Calculated properties

Calculations on a Si vacancy near the SiO₂/relaxed Si₀.₂₅Ge₀.₇₅(001) interface (in the Si₀.₂₅Ge₀.₇₅, 8.0 Å away from interface 1, site bonded to 3 germanium and 1 silicon atoms) with HISS (remark: one site in one model; one charge is only metastable; includes a wider rearrangement of the stack; not converged with the cell's size; the same calculation in HSE06 missed its lab check) yield a transition level above valence band of Si0.25Ge0.75 (-3/-4) of 1.43 eV.